Simulation summary

Q: What does GGA-PBEsol give for neutral Zn on the Mg site (site 1 of 2) in Mg1 O3 Zn2 (space group P3m1, No. 156) (pure-element reservoirs, 36-atom supercell)?
A: The formation energy is 2.36 eV.

Task: estimate the GGA-PBE result for a neutral missing Mo atom in Mo1 Si6 W2 (space group C222, No. 21) (pure-element reservoirs, 36-atom supercell).
Answer: formation energy 2.56 eV

Q: What does SevenNet-l3i5 (machine-learned potential) give for a neutral missing Cl atom in Ba1 Cl1 H1 (space group P4/nmm, No. 129) (pure-element reservoirs, 24-atom supercell)?
A: The formation energy is 3.65 eV.

Q: What does rev-vdW-DF2 give for a neutral C vacancy in CV2 (space group P-3m1) (27-atom cell, V-rich) (remark: doubtful: it includes the strain energy of another functional's geometry)?
A: The formation energy is 0.98 eV.

Task: estimate the PBE+rVV10L result for the neutral H interstitial in Mo1 S4 Ta1 (space group P6̄m2, No. 187) (pure-element reservoirs, 24-atom supercell) (remark: doubtful: it includes the strain energy of another functional's geometry).
Answer: formation energy -0.41 eV

Task: estimate the rev-vdW-DF2 result for a neutral missing N atom (next to 6 Ti) in Hf1 N5 Ti4 (space group C2/m, No. 12) (pure-element reservoirs, 30-atom supercell) (remark: doubtful: it includes the strain energy of another functional's geometry).
Answer: formation energy 3.36 eV

Q: What does AM05 give for neutral Ag on the Na site in Ag1 Na1 Se1 (space group P4/nmm, No. 129) (pure-element reservoirs, 24-atom supercell) (remark: doubtful: it includes the strain energy of another functional's geometry)?
A: The formation energy is 1.54 eV.

Q: What does GGA-PBEsol give for neutral Si on the Co site in fluorite-type CoSi₂ (space group Fm3̄m, No. 225) (24-atom supercell, Si-rich conditions)?
A: The formation energy is 0.60 eV.

Task: estimate the SevenNet-l3i5 (machine-learned potential) result for a neutral Al interstitial in Al5 Ga1 N6 (space group Cm, No. 8) (pure-element reservoirs, 36-atom supercell).
Answer: formation energy 7.39 eV

Task: estimate the PET-OMat-S+D3(BJ) (machine-learned potential) result for a neutral Se vacancy (site 1 of 2) in ε-InSe (space group P-6m2) (32-atom cell, Se-rich).
Answer: formation energy 2.37 eV

Q: What does PET-OMat-S (machine-learned potential) give for a neutral C-on-Si antisite (next to 1 C) in Si3CSn2 (space group P3m1) (24-atom cell, from the pure elements)?
A: The formation energy is 2.12 eV.

Task: estimate the LDA result for a neutral missing Se atom (site 2 of 3) in S1 Se1 Zn2 (space group P3m1, No. 156) (pure-element reservoirs, 36-atom supercell) (remark: doubtful: it includes the strain energy of another functional's geometry).
Answer: formation energy 3.75 eV

Q: What does GGA-PBEsol give for a neutral missing N atom in C1 Hf2 N2 Zr1 (space group I4/mmm, No. 139) (pure-element reservoirs, 30-atom supercell) (remark: doubtful: it includes the strain energy of another functional's geometry)?
A: The formation energy is 3.72 eV.

Task: estimate the PW91 result for neutral La on the Ga site in Al2 As1 Ga1 La2 (space group Imm2, No. 44) (pure-element reservoirs, 30-atom supercell) (remark: doubtful: it includes the strain energy of another functional's geometry).
Answer: formation energy 3.57 eV

Q: What does MACE-MPA-0 (machine-learned potential) give for the neutral O interstitial in Au1 Sn4 (space group C2/c, No. 15) (30-atom supercell, Au-rich conditions)?
A: The formation energy is -1.95 eV.

Task: estimate the GGA-PBE result for a neutral missing Si atom (site 2 of 4) in Ge1 Si4 (space group Imma, No. 74) (30-atom supercell, Ge-rich conditions).
Answer: formation energy 3.10 eV

Task: estimate the GGA-PBE result for a neutral missing Ni atom in nisbite (NiSb₂) (24-atom supercell, Ni-rich conditions).
Answer: formation energy 1.51 eV

Q: What does SevenNet-0 (machine-learned potential) give for a neutral Al-on-Ta antisite (site 1 of 3) in TiTa3Al2C2 (space group P3m1) (32-atom cell, from the pure elements)?
A: The formation energy is 1.67 eV.

Task: estimate the GGA-PBE result for a neutral Mg vacancy in MgCu2O4 (space group C2/c) (28-atom cell, from the pure elements).
Answer: formation energy 8.38 eV

Q: What does PET-OMat-S (machine-learned potential) give for a neutral missing Ti atom in Ir1 Si2 Ti1 (space group Pmc2₁, No. 26) (pure-element reservoirs, 32-atom supercell)?
A: The formation energy is 1.34 eV.

Task: estimate the PET-OMat-S (machine-learned potential) result for neutral Zr on the Pb site in Hf2 Mo1 Pb2 Zr1 (space group C2/m, No. 12) (pure-element reservoirs, 36-atom supercell).
Answer: formation energy 1.13 eV

Task: estimate the GGA-PBEsol result for a neutral H interstitial in Au (space group Fm-3m) (27-atom cell, from the pure elements) (remark: doubtful).
Answer: formation energy 0.63 eV

Q: What does GGA-PBEsol give for neutral Zr on the Hf site in Hf1 Se2 Te2 Zr1 (space group P3m1, No. 156) (pure-element reservoirs, 24-atom supercell) (remark: doubtful: it includes the strain energy of another functional's geometry)?
A: The formation energy is -0.09 eV.

Task: estimate the GGA-PBEsol result for neutral Co on the Pt site in Co1 Pt1 Si4 (space group R3̄m, No. 166) (pure-element reservoirs, 24-atom supercell).
Answer: formation energy 0.10 eV

Q: What does GGA-PBEsol give for a neutral missing O atom (site 4 of 6) in Cd2 Ge1 Li4 O8 Si1 (space group Pm, No. 6) (pure-element reservoirs, 32-atom supercell)?
A: The formation energy is 3.62 eV.

Task: estimate the r²SCAN result for a neutral missing La atom in B1 La1 N1 Ni1 (space group P4/nmm, No. 129) (pure-element reservoirs, 32-atom supercell) (remark: doubtful: it includes the strain energy of another functional's geometry).
Answer: formation energy 4.05 eV

Task: estimate the r2SCAN+D4 result for neutral Te on the Se site (site 1 of 2) in S1 Se2 Te1 Zn4 (space group Pm, No. 6) (pure-element reservoirs, 32-atom supercell) (remark: doubtful: it includes the strain energy of another functional's geometry).
Answer: formation energy 0.70 eV

Q: What does GGA-PBEsol give for a neutral missing Pd atom in CsCl-type AlPd (32-atom supercell, Al-rich conditions)?
A: The formation energy is 0.06 eV.

Task: estimate the r²SCAN result for neutral Sn on the Ge site in Ge1 O4 Sn1 (space group Pnc2, No. 30) (pure-element reservoirs, 24-atom supercell) (remark: doubtful: it includes the strain energy of another functional's geometry).
Answer: formation energy -0.08 eV

Task: estimate the PET-OMAD-S (machine-learned potential) result for a neutral Ga-on-As antisite (next to 2 Ga and 2 In) in In2GaAs3 (space group Cm) (under -1% of biaxial strain in the (001) plane, 30-atom cell, from the pure elements).
Answer: formation energy 1.67 eV

Q: What does r2SCAN+D3(BJ)-ATM give for a neutral missing O atom (site 1 of 6) in Hf3 O8 Zr1 (space group Pmm2, No. 25) (pure-element reservoirs, 24-atom supercell) (remark: doubtful: it includes the strain energy of another functional's geometry)?
A: The formation energy is 6.57 eV.

Task: estimate the GGA-PBEsol result for a neutral S vacancy in CaFeOS (space group P63mc) (32-atom cell, from the pure elements) (remark: not the ground state).
Answer: formation energy 3.32 eV